Simulation summary

oxygen vacancy occupied by one hydrogen atom in amorphous InGaZnO4 (quench rate 270 K/ps), mean over 3 sites with 2 In + 1 Ga + 1 Zn around the site; HSE06 hybrid DFT (remark: a learned potential made the glass; not checked against measurements; leaves out levels buried in the valence band; some of its traps are shallow in r2SCAN, and may ionise in a larger cell); E_KS − E_CBM for the filled defect level, q = -1: -0.96 eV